- niobium nitride NbN [#225], under [100] uniaxial compressive stress: r2SCAN meta-GGA (remark: in r2SCAN the structure is unstable, or nearly so, even before it's strained) true compressive stress (at 0.8% compressive strain) 5.45 GPa, true compressive stress (at 2% compressive strain) 14.3 GPa, true compressive stress (at 4% compressive strain) 31.1 GPa, true compressive stress (at 6% compressive strain) 53.4 GPa, true compressive stress (at 8% compressive strain) 78.8 GPa, true compressive stress (at 10% compressive strain) 110.8 GPa
- tungsten carbide WC [#187], WC-type, uniaxial compression along [10$\bar{1}$0], other stress components relaxed: RPBE true compressive stress (at 12% compressive strain) 84.0 GPa, true compressive stress (at 14% compressive strain) 95.7 GPa, true compressive stress (at 14.8% compressive strain) 98.3 GPa, true compressive stress (at 15.6% compressive strain) 100.2 GPa